DFT (PBEsol) gives Rh2PtCuAl4 in C222, orthorhombic a Debye temperature from elastic constants of 441.4 K.

HSE03+SOC gives SrCaHf2O6 in Imm2, orthorhombic a Debye temperature from elastic constants of 501.4 K.

DFT (PBEsol) predicts that Be4CdS5 in I-4m2, tetragonal has a Debye temperature from elastic constants of 506.2 K.

hybrid DFT (HSE06) gives SrInGa in P3m1, trigonal (remark: doubtful: it relaxed to a cell whose proportions differ from the given one's by over 8%) a Debye temperature from elastic constants of 243.9 K.

DFT (PBEsol) gives VIrAl2 in P4/mmm, tetragonal a Debye temperature from elastic constants of 401.8 K.

DFT-LDA gives ordered CuS0.5Te0.5 in P-4m2, tetragonal a Debye temperature from elastic constants of 163.4 K.

DFT (PBEsol) predicts that Cs2NaRhCl6 in P-3m1, trigonal has a Debye temperature from elastic constants of 144.9 K.

DFT (PBEsol) predicts that Ta2AsPO10 in P-4m2 has a Debye temperature from elastic constants of 482.0 K.

DFT (PBEsol) gives MgGa2GeN4 in I-42m, tetragonal a Debye temperature from elastic constants of 616.5 K.

DFT (PBEsol) gives ordered Zr0.5Ti0.5Si in P21/m, monoclinic a Debye temperature from elastic constants of 578.5 K.

hybrid DFT (HSE06) gives TaIrAl in I4mm, tetragonal a Debye temperature from elastic constants of 391.1 K.

hybrid DFT (HSE06) predicts that MoGeO2 in C2/m, monoclinic has a Debye temperature from elastic constants of 517.7 K.